DFT results

MgNi2AsO6 (R3, no. 146), Te-on-As substitution (TeAs), 1/4 substitution by AM05 (remark: doubtful: it includes the strain energy of another functional's geometry) -> energy of substitution 1.18 eV
MgP2H10O10 (P-1, no. 2), Ge-on-P substitution (GeP), 1/4 substitution by rVV10 -> energy of substitution 3.52 eV
Pt3Al (P4/mbm, no. 127), Rh-on-Al substitution (RhAl), 1/8 substitution by GGA-PBEsol -> energy of substitution 3.80 eV
pyrite-type magnesium peroxide, Pb-on-Mg substitution (PbMg), 1/16 substitution by HSE06 hybrid DFT -> energy of substitution 5.53 eV